{"compound": "spinel zinc gallate", "system": "neutral missing Zn atom, 28-atom cell", "method": "WC", "cell spin magnetic moment [μB]": 2, "maximum site-projected spin moment [μB]": 0.446}
{"compound": "CdSbS2Cl", "space_group": "Pnma", "system": "Se substituting for Cl, 25% Se", "method": "DFT-PBE", "cell spin magnetic moment [μB]": 1.002, "maximum site-projected spin moment [μB]": 0.465}
{"compound": "Ge5HfN8", "space_group": "Pm", "system": "C substituting for N (site 1 of 8), 1 in 16", "method": "DFT-r2SCAN", "cell spin magnetic moment [μB]": 1, "maximum site-projected spin moment [μB]": 0.485}
{"compound": "AlScN2", "space_group": "P3m1", "system": "O substituting for N (site 2 of 6), 1 in 18", "method": "DFT-PBEsol", "cell spin magnetic moment [μB]": 0.984, "maximum site-projected spin moment [μB]": 0.078}
{"compound": "Hf4S5ClSe2", "space_group": "P3m1", "system": "far pair", "method": "DFT-r2SCAN", "remark": "doubtful: the moment doesn't fit the electron count, so bands are partly filled on this k-mesh", "cell spin magnetic moment [μB]": 0.782, "maximum site-projected spin moment [μB]": 0.048}
{"compound": "cristobalite-type boron arsenate", "space_group": "I-4", "system": "neutral missing B atom, 30-atom cell", "method": "PBEsol+D3(BJ)", "cell spin magnetic moment [μB]": 1, "maximum site-projected spin moment [μB]": 0.467}
{"compound": "tausonite (strontium titanate)", "system": "neutral missing Sr atom, 35-atom cell", "method": "DFT-r2SCAN", "cell spin magnetic moment [μB]": 2, "maximum site-projected spin moment [μB]": 0.112}
{"compound": "MoW2S6", "system": "neutral missing W atom (site 1 of 2) in a sheet, 27-atom cell", "method": "revPBE", "remark": "doubtful: the moment doesn't fit the electron count, so bands are partly filled on this k-mesh", "cell spin magnetic moment [μB]": 1.781, "maximum site-projected spin moment [μB]": 0.219}
{"compound": "aktashite (Hg3Cu6As4S12)", "system": "P substituting for S (site 4 of 4), 1 in 12", "method": "BLYP", "remark": "doubtful", "cell spin magnetic moment [μB]": 0.002, "maximum site-projected spin moment [μB]": 0.000}
{"compound": "GaIn3Se3S", "space_group": "P3m1", "system": "Si substituting for Ga, 1 in 4", "method": "DFT (LDA)", "remark": "doubtful: the moment doesn't fit the electron count, so bands are partly filled on this k-mesh", "cell spin magnetic moment [μB]": 0.778, "maximum site-projected spin moment [μB]": 0.172}
{"compound": "Bi2MnSe2Te2", "system": "Zr substituting for Bi in a sheet, 1 in 8", "method": "DFT-PBE", "remark": "doubtful: the moment doesn't fit the electron count, so bands are partly filled on this k-mesh", "cell spin magnetic moment [μB]": 19.66, "maximum site-projected spin moment [μB]": 4.191}
{"compound": "GeSi2N4", "space_group": "P21/m", "system": "neutral Si vacancy (site 1 of 2), 28-atom cell", "method": "DFT-PBEsol", "remark": "doubtful: the moment doesn't fit the electron count, so bands are partly filled on this k-mesh", "cell spin magnetic moment [μB]": 2.877, "maximum site-projected spin moment [μB]": 0.670}
{"compound": "ZrHf3S5Se3", "space_group": "Pm", "system": "I substituting for S (site 3 of 5), 1 in 10", "method": "rVV10", "remark": "doubtful", "cell spin magnetic moment [μB]": 0.331, "maximum site-projected spin moment [μB]": 0.066}
{"compound": "Ga3Al3P5As", "space_group": "P3m1", "system": "neutral Ga vacancy (site 3 of 3), 36-atom cell", "method": "DFT-PBEsol", "remark": "doubtful", "cell spin magnetic moment [μB]": 0.011, "maximum site-projected spin moment [μB]": 0.001}
{"compound": "Sn2SeTe", "space_group": "R-3m", "system": "neutral missing Te atom, 28-atom cell", "method": "DFT-PBEsol", "remark": "doubtful", "cell spin magnetic moment [μB]": 0.202, "maximum site-projected spin moment [μB]": 0.009}
{"compound": "tetragonal lead titanate", "space_group": "P4mm", "system": "Cl substituting for O (2-fold site), 1 in 18", "method": "DFT-r2SCAN", "cell spin magnetic moment [μB]": 1, "maximum site-projected spin moment [μB]": 0.284}
{"compound": "Al3ScO6", "space_group": "R3", "system": "N substituting for O (site 1 of 2), 1 in 24", "method": "r2SCAN+rVV10", "cell spin magnetic moment [μB]": 1, "maximum site-projected spin moment [μB]": 0.597}
{"compound": "Zr3HfO8", "space_group": "I-42m", "system": "Ta substituting for Zr (site 1 of 2), 1 in 12", "method": "RPBE", "cell spin magnetic moment [μB]": 0.949, "maximum site-projected spin moment [μB]": 0.631}
{"compound": "Sn2HfS5Se", "system": "P substituting for S (site 3 of 5) in a sheet, 10% P", "method": "DFT-PBEsol", "remark": "doubtful", "cell spin magnetic moment [μB]": 0.333, "maximum site-projected spin moment [μB]": 0.061}
{"compound": "ZnCdMgS3", "space_group": "P3m1", "system": "neutral interstitial H atom, 24-atom cell", "method": "DFT (LDA)", "remark": "doubtful", "cell spin magnetic moment [μB]": 0.222, "maximum site-projected spin moment [μB]": 0.082}
{"compound": "MnLi2Na4Cl8", "space_group": "I4/mmm", "method": "HSEsol", "cell spin magnetic moment [μB]": 10, "maximum site-projected spin moment [μB]": 4.499}
{"compound": "Ga2In2AlP5", "space_group": "I-4m2", "system": "Ge substituting for P (next to 4 In), 1 in 25", "method": "DFT-PBE", "remark": "doubtful", "cell spin magnetic moment [μB]": 0.496, "maximum site-projected spin moment [μB]": 0.061}
{"compound": "SnSSe", "system": "As substituting for Se in a sheet, 8.33% As", "method": "DFT-HSE06", "cell spin magnetic moment [μB]": 1, "maximum site-projected spin moment [μB]": 0.184}
{"compound": "Al7GaN6P2", "space_group": "P1", "system": "neutral missing N atom (site 5 of 6), 32-atom cell", "method": "vdW-DF-C09", "remark": "doubtful", "cell spin magnetic moment [μB]": 0.399, "maximum site-projected spin moment [μB]": 0.094}